Calculated properties

DFT (LDA) gives Al substituting for Mo in MoAs2 (C2/m) (1 in 12) (remark: doubtful: it includes the strain energy of another functional's geometry) a substitution energy E_sub of 1.36 eV. DFT-r2SCAN gives substitutional Fe on the Cu site in tetragonal CoPtPdCu (P4mm) (sublattice concentration 1/8) a substitution energy E_sub of -0.28 eV. DFT-r2SCAN gives substitutional In on the Se site in plumboselite (Pb3SeO5) (sublattice concentration 1/4) (remark: doubtful: it includes the strain energy of another functional's geometry) a substitution energy E_sub of 0.54 eV. r2SCAN+rVV10 gives substitutional Cu on the Al site (11-fold site) in rhombohedral Ni6ZnAl8 (R-3) (sublattice concentration 1/16) a substitution energy E_sub of 1.59 eV. SCAN+rVV10 predicts that substitutional Ti on the Sc site in B2 ScCo (sublattice concentration 1/16) (remark: doubtful: it includes the strain energy of another functional's geometry) has a substitution energy E_sub of -0.37 eV. DFT-r2SCAN predicts that substitutional Al on the Zn site (next to 3 In and 6 La) in trigonal LaZnIn (P31m) (sublattice concentration 1/9) has a substitution energy E_sub of -0.04 eV. r2SCAN+SOC predicts that Pb substituting for Si in Y2Pt4Ga3Si (P-4m2) (1 in 4) (remark: doubtful: it includes the strain energy of another functional's geometry) has a substitution energy E_sub of 1.85 eV. DFT-r2SCAN gives substitutional Ti on the Zr site (13-fold site) in trigonal Zr6RuBi2 (P31m) (sublattice concentration 1/18) a substitution energy E_sub of 0.65 eV. DFT-HSE06 gives substitutional Zn on the Al site in tetragonal Pt2CuAl (P4/mmm) (sublattice concentration 1/8) a substitution energy E_sub of 1.23 eV. DFT-r2SCAN gives substitutional Br on the S site in cubic SnSSe (F-43m) (sublattice concentration 1/16) (remark: doubtful) a substitution energy E_sub of -0.37 eV. DFT-HSE06 gives substitutional Ga on the Si site (3-fold site) in monoclinic ScRhNiSi3 (C2/m) (sublattice concentration 1/24) a substitution energy E_sub of 0.21 eV. r2SCAN+D3(BJ) predicts that substitutional Hf on the La site in rhombohedral LaY3O6 (R3) (sublattice concentration 1/4) (remark: doubtful: it includes the strain energy of another functional's geometry) has a substitution energy E_sub of 2.07 eV.